Calculated properties

Task: estimate the derived from AMSET without the carriers' screening of phonons (r2SCAN's bands fitted to HSE06's, with spin-orbit coupling), and from the phonons' Boltzmann equation (r2SCAN) result for cubic CoPaGe [No. 216] (temperature: 900, bands: hse06, carriers: holes, doping: 19).
Answer: peak figure of merit with holes at 900 K for the lattice scaled from 300 K 2.04

Task: estimate the derived from AMSET without the carriers' screening of phonons (r2SCAN's bands fitted to HSE06's, with spin-orbit coupling), and from the phonons' Boltzmann equation (r2SCAN) result for Ag2InGaTe2Se2 [Pc].
Answer: peak figure of merit with holes at 900 K for the lattice scaled from 300 K 1.61

Q: What does derived from AMSET without the carriers' screening of phonons (r2SCAN's bands fitted to HSE06's, with spin-orbit coupling), and from the phonons' Boltzmann equation (r2SCAN+rVV10) give for ZrIBr [R3m] (temperature: 300)?
A: The peak figure of merit with holes at 900 K for the lattice scaled from 300 K is 1.04.

Q: What does derived from AMSET without the carriers' screening of phonons (r2SCAN's bands fitted to HSE06's, with spin-orbit coupling), and from the phonons' Boltzmann equation (r2SCAN) give for monoclinic ordered Mg0.25Zn0.75Sb [No. 4] (temperature: 300)?
A: The peak figure of merit with holes at 900 K for the lattice scaled from 300 K is 1.82.

Q: What does derived from AMSET without the carriers' screening of phonons (r2SCAN's bands fitted to HSE06's, with spin-orbit coupling), and from the phonons' Boltzmann equation (r2SCAN+rVV10) give for KMgSb [P4/nmm]?
A: The peak figure of merit with holes at 900 K for the lattice scaled from 300 K is 0.36.

Q: What does derived from AMSET without the carriers' screening of phonons (r2SCAN's bands fitted to HSE06's, with spin-orbit coupling), and from the phonons' Boltzmann equation (r2SCAN+rVV10) give for orthorhombic YGeTe3 [No. 36] (temperature: 300)?
A: The peak figure of merit with holes at 900 K for the lattice scaled from 300 K is 0.81.

Q: What does derived from AMSET without the carriers' screening of phonons (r2SCAN's bands fitted to HSE06's, with spin-orbit coupling), and from the phonons' Boltzmann equation (r2SCAN) give for monoclinic Ga2AuCuTe4 [No. 7] (temperature: 900, bands: hse06, carriers: holes, doping: 19)?
A: The peak figure of merit with holes at 900 K for the lattice scaled from 300 K is 2.36.